Simulation summary

At the hybrid DFT (HSE06) level, tetragonal Cu₂AlBS₄ (I4̄) shows a total magnetic moment per atom of 0.0 Bohr magnetons per atom. At the DFT (r2SCAN) level, a (0001)-oriented surface of hexagonal BaF₂ (barium fluoride) (P6₃/mmc) (remark: perhaps lowered by a distortion) shows a surface energy σ of 0.4 J/m². Experimentally, BaF2 (Fm-3m) has a surface energy of 0.28 J/m² (single crystal, solid-vapour). At the r²SCAN+rVV10 level, the (101̄0) hexagonal Sc-Fe-Ru compound Sc₂Fe₃Ru surface (P6₃/mmc) shows a work function of 3.5 eV. At the DFT (r2SCAN) level, a V_O[0] center in rhombohedral Bi₆MoO₁₂ (bismuth molybdenum oxide) (R3̄) shows a M_tot(with vacancy) − M_tot(pristine) of 0.00 Bohr magnetons. At the the study of adsorption in HSE06 (starting from r²SCAN's structures) level, the (100) surface of Zn2MnTa2O8 (C2/c) shows an energy of adsorption of CO from the Heyd–Scuseria–Ernzerhof (HSE06) functional of -0.20 eV. According to r²SCAN+U, triclinic Mg₁₄ZnFeSi₈O₃₂ (P1̄) (remark: the magnetic order is undecided) has a largest atom-resolved magnetic moment of 3.48 Bohr magnetons, a saturation magnetization of 0.08 T and an energy of the lowest non-ferromagnetic order relative to the ferromagnetic state of 0.0 meV per magnetic atom. According to hybrid DFT (HSE06), orthorhombic BiSbS₃ (Pnma) has a calculated min. direct gap of 1.86 eV. According to r²SCAN+U, triclinic Li₁₂Fe₄SbO₃(HPO₄)₃(PO₄)₄(OH) (P1) has a cell volume per atom of 10 Å³/atom. According to an optimally tuned hybrid with spin-orbit coupling, scheelite ThGeO₄ has a calculated bandgap energy of 6.9 eV. At the an optimally tuned hybrid with spin-orbit coupling level, NbO(AsO4) (P4/n) shows a calculated bandgap energy of 5.3 eV. At the DFT (r2SCAN) level, the (321) cubic Li-Pb compound Li₁₅Pb₄ surface (I4̄3d) shows a surface energy σ of 0.6 J/m². At the r²SCAN+rVV10 level, trigonal InSiTe₃ (P3̄1m) shows a total magnetic moment per atom of 0.0 Bohr magnetons per atom. At the the study of doping limits (r²SCAN, against HSE06's band edges) level, Ge (P43212) shows an E_C − E_F at the n-type doping limit of -0.51 eV and a p-type pinning energy relative to the VBM of -0.33 eV. At the DFT (PBEsol) level, ThCr2Si2-type SrCo₂Si₂ (I4/mmm) shows a shear modulus G of 69 GPa and a Young's modulus of 166 GPa. At the r²SCAN+rVV10 level, orthorhombic Cu₂HgIn₂S₅ (copper mercury indium sulfide) (C222₁) shows an E_form of -0.5 eV/atom. At the the RPA on a reaction (on r²SCAN's orbitals, with some energies from r²SCAN) level, orthorhombic Sc₂SnSb (scandium tin antimonide) (Cmcm) (reaction: uptake_O2) (remark: from its rivals and with the correction of another form of a product) shows a RPA energy released on O₂ uptake of 11.21 eV per molecule. At the r²SCAN+rVV10 level, rhombohedral CrZr₃Se₈ (chromium zirconium selenide) (R3̄m) shows an E_form of -1.3 eV/atom. At the DFT (r2SCAN) level, a (112)-oriented surface of orthorhombic NbCoSi (niobium cobalt silicide) (Pnma) (without spin polarization) shows a surface energy σ of 2.7 J/m². According to revTPSS, monoclinic CrP₂ (chromium phosphide) (C2/m) has a crystallographic density D_x of 5.13 g/cm³ and a DOS at E_F of 0.19 per eV per atom. At the r²SCAN+U+rVV10 level, triclinic Si₂Te (P1̄) shows an E_form of 0.2 eV/atom. According to DFT (r2SCAN), hexagonal CaRh₆As₄ (calcium rhodium arsenide) (P6̄m2) has a shear modulus G of 67 GPa and a Young's modulus of 179 GPa. At the DFT (r2SCAN) level, a (211)-oriented surface of orthorhombic La₂Pt₃GaSi₄ (lanthanum platinum gallium silicide) (Ibam) shows a surface energy σ of 1.3 J/m². At the DFT (r2SCAN) level, the (012) surface of SrPd2Tl2 (Pnma) shows a surface energy σ of 0.7 J/m². At the r²SCAN+U level, Cu5Cr2O10 (P-1) shows a largest atom-resolved magnetic moment of 0.67 Bohr magnetons, a saturation magnetization of 0.00 T and an energy of the lowest non-ferromagnetic order relative to the ferromagnetic state of -74 meV per magnetic atom.